Formula & Symmetry & Case & Functional & Remark & Result \\
\hline
HfO2 (amorphous, bare surface) & - & HfCl4 adsorbed on a full inhibitor layer of (dimethylamino)trimethylsilane (bound by SiMe3(NMe2) → SiC3H9* + C2H6N*; 0.8 per nm²), cell footprint 1.19 nm² & r2SCAN+rVV10 & one patch of a glass that a learned potential made & shortest distance from the molecule's Hf to the surface's O 2.06 Å; shortest distance from the molecule's Cl to the surface's Hf 2.52 Å; height of the precursor's Hf above the undisturbed layer's top heavy atom -2.2 Å; net Bader charge of the adsorbed molecule -0.15 e \\
O vacancy near the interface of monoclinic HfO2(001) on amorphous SiO2 & - & interface 1 + 2.5 Å into m-HfO2, 4 hafnium neighbours & HSE06 hybrid DFT & one site in one model; this method missed its lab check; includes rebonding & mass-weighted displacement ΔQ between the charge states (+2/0) 13.0 amu^½ Å \\
amorphous mixed oxide of indium, gallium and zinc in the atomic proportions 2:1:2 & - & O atom (neighbours Ga at 1.87 Å (which has 5 O), Zn at 1.97 Å (4 O), In at 2.23 Å (5 O), In at 2.31 Å (6 O); 2.96 Å from the defect) at an O vacancy (charge 0; the missing O was bonded to 2 In and 2 Zn; nearest metals Zn at 1.6 Å, Zn at 1.7 Å, In at 1.9 Å, In at 2.6 Å and Ga at 3.4 Å) & r2SCAN ΔSCF & not checked against measurements; a learned potential made the glass & core-level O 1s binding-energy shift (relative to its element's mean in the defect-free film) 0.01 eV \\
SiO2 (amorphous, free surface OH: 1.4 nm⁻²) & - & etch step (*O)3SiF + HF(g) + HF(g) → (*O)2SiF2 + *OH + HF(g) (HF breaking the Si-O back bond, with a second HF as the proton's relay), 1.45 nm² slab cell, reaction at the Si with starting bonds of 1.58 Å to F and 1.62, 1.64 and 1.66 Å to O, of which the 1.66 Å one is cleaved & HSE06-D3(BJ)//r2SCAN+rVV10 with a ωB97M-V cluster correction & not checked against measurements; one patch of a glass that a learned potential made; one site of one small amorphous model; the surface is metastable, as it has a lower form & reaction energy (from the separated reactants to the separated products) -1.88 eV; reaction energy (from the separated reactants to the adsorbed products, before desorption) -2.16 eV; desorption energy of the gaseous product 0.28 eV \\
an isolated pair of neutral H and Ta atoms & - & lowest electronic state found, spin-unrestricted & scalar-relativistic Hartree-Fock & unlike r2SCAN's & net number of unpaired spins (0.45 Å apart) 6; net number of unpaired spins (0.5 Å apart) 6; net number of unpaired spins (0.6 Å apart) 4; net number of unpaired spins (0.9 Å apart) 2 \\
amorphous mixed oxide of indium, gallium and zinc in the atomic proportions 2:1:1 & - & Ga atom (bonded to 4 O at 1.83 to 1.87 Å), pristine, quenched model 2 & r2SCAN meta-GGA & such values missed their lab check; a learned potential made the glass & quadrupole coupling C_Q of ⁷¹Ga -11.6 MHz; field-gradient asymmetry η 0.43 \\
reaction of Al(N(CH3)2)3* with TiBr4* to form Al(N(CH3)2)3Br* and TiBr3* on Al-terminated Al3Ti(110) & - & - & RPBE//rev-vdW-DF2 & the program warned about an electronic state & activation barrier from the separately adsorbed reactants 1.17 eV \\
tetragonal La7Ni16 & I-42m & r2SCAN-optimized geometry & r2SCAN + Boltzmann transport with a constant mean free path & this method missed its lab check & apparent carrier density from the size of the mean Hall coefficient at 295 K 1.85 ×10²² cm⁻³; Hall mobility at 295 K per nm of mean free path 1.04 cm²/(V s) \\
otherwise clean Si(001)-2×1, strained by −1.5% in its plane & - & reaction SiH2Cl* → SiHCl* + H* (decomposition of an adsorbed fragment; the group's H moves to a surface Si atom that is three or more bonds from its site, and its Si atom bonds to a surface Si atom that is two bonds from its site) at the two atoms of one dimer (Si-SiH2Cl and Si-Cl), 2.29 nm² cell & r2SCAN+rVV10 & - & length of the new H-Si bond in the product 1.49 Å; length of the new Si-Si bond in the product 2.42 Å \\
bare Mo(110) & - & reaction Mo(NtBu)2(NMe2)2 → Mo(NtBu)(NMe2)2* + NtBu* (Mo(NtBu)2(NMe2)2 = bis(tert-butylimido)bis(dimethylamido)molybdenum) at a full inhibitor layer of (dimethylamino)trimethylsilane (bound by SiMe3(NMe2) → SiC5H14N* + ½ H2; 2.0 per nm²), less one molecule per cell,, 1.54 nm² cell & optB88-vdW//r2SCAN+rVV10 & not checked against measurements; the inhibitors move aside, over an unknown barrier & transition-state energy (relative to the separated reactants) -2.48 eV; activation barrier (from the adsorbed state) 0.54 eV; shift of the transition-state energy by the inhibitor (inhibited less uninhibited surface, each at its best site) 1.74 eV; reaction energy (from the separated reactants to the adsorbed products) -3.22 eV \\
+2 charged peroxide defect (self-trapped holes) in amorphous indium gallium zinc oxide (In:Ga:Zn = 4:1:1) & - & residing within a few Å of an O atom with states at the top of the valence band, original first shell: In at 2.05, 2.11 and 2.15 Å & HISS & a learned potential made the glass; not checked against measurements, and a related check on crystals missed; a single hole may be bound too weakly; one site in one model & effective correlation energy U -0.07 eV \\
layered hexagonal phase of AlN with an indium cation fraction of 16.7%, constrained to stay flat & - & in-plane lattice fixed to that of wurtzite (0001) at -1% biaxial strain, one Al40In8N48 special quasirandom structure & r2SCAN+rVV10 & - & effective coordination number of Al 3.2; mean bond length of Al 1.796 Å; effective coordination number of In 3.5; mean bond length of In 2.023 Å; effective coordination number of N 3.1; mean bond length of N 1.813 Å \\
a-WO3 with 4.1 OH/nm² (W native oxide model) & - & reaction Ru(EtCp)2 → Ru(EtCp)* + EtCp* (Ru(EtCp)2 = bis(ethylcyclopentadienyl)ruthenium), cell footprint 1.46 nm² & HSE06-D3(BJ)//r2SCAN+rVV10 & r2SCAN+rVV10 missed its lab check on barriers; a higher saddle may lie on the way; one patch of a glass that a learned potential made; the saddle covers only part of the step & activation barrier (from the adsorbed state) 2.88 eV; transition-state energy (relative to the separated reactants) 1.63 eV \\
NH3 on θ-TaN(0001) with a full NH layer in place of the next N layer & - & 1.12 intact molecules per nm² & vdW-DF2 & not checked against measurements; an idealized termination & adsorption energy (negative if bound) -0.20 eV \\
SiH3(NEt2) adsorbed on Ru(0001), with a full layer of H in fcc hollows & - & coverage 0.99 per nm², intact & vdW-DF2 & - & shortest bond from adsorbate Si to surface Ru 2.48 Å \\
Cu/AlN(10-10) (single adatom, bare surface) & - & - & transition-state theory on HSE06//r2SCAN+rVV10 with r2SCAN+rVV10's prefactor & the same calculation in r2SCAN+rVV10 missed its lab check on barriers & rate per path of hopping in the second easiest direction (25 °C) 5.5e-08 s⁻¹; rate per path of hopping in the second easiest direction (100 °C) 0.00061 s⁻¹; rate per path of hopping in the second easiest direction (250 °C) 25 s⁻¹; rate per path of hopping in the second easiest direction (400 °C) 8900 s⁻¹ \\